Task: estimate the HISS result for orthorhombic As2Ga2P2SiZn (space group No. 42).
Answer: atomic volume 20.6 Å³ per atom

Q: What does DFT (PBEsol) give for rhombohedral Ba2AgSb (barium silver antimonide) (space group No. 160)?
A: The softest optical mode frequency at q = 0 (negative if unstable) is 50.68 1/cm.